DFT results

amorphous InGaZnO4, In atom (neighbours O at 2.05, 2.11, 2.12, 2.27 and 2.33 Å; nearest metal Zn at 3.10 Å; 2.47 Å from the defect) at interstitial H (charge 0; as H on metal; nearest metals Zn at 1.8 Å, Zn at 2.4 Å, Ga at 2.4 Å, In at 2.5 Å and In at 2.9 Å); HSE06 on r2SCAN geometries (remark: a learned potential made the glass; this form is never the stable one in HSE06); s contribution to the local spin moment in the PAW sphere: -0.004 electrons; p component of the local spin magnetization in the PAW sphere: -0.001 electrons; local d spin magnetization in the PAW sphere: 0.003 electrons